First-principles data

Q: What does HSE06 give for a C dangling bond with three Si back-bonds and added SH near the SiO2 interface on the polar faces of 4H-SiC (in the 4H-SiC, 1.0 Å away from interface 2 with SiO2, C face (000-1)) (remark: one site in one model; a lower structure may be missing; a nearby site is lower; a lower state of another sort isn't counted; its depth differs with its charge; this method missed its lab check)?
A: The ε(+1/0) − E_VBM, 4H-SiC is 0.23 eV.